{"compound": "phenol adsorbed on TiN(111), with a full layer of NH in the places of the next N", "system": "molecular adsorption, coverage 1.08 nm⁻²", "method": "rev-vdW-DF2", "remark": "not checked against measurements; an idealized termination", "adsorbate binding energy Eb (more negative = stronger binding) [eV]": -0.48}
{"compound": "AlMe3 adsorbed on bare Ge(100), with buckled dimers (p(2×2))", "system": "molecular adsorption, coverage 0.78 nm⁻²", "method": "r2SCAN+rVV10", "remark": "this method missed its lab check; at best metastable, as a reacted form is lower in r2SCAN+rVV10", "ΔE_ads relative to ½ Al2(CH3)6(g) [eV]": -0.26}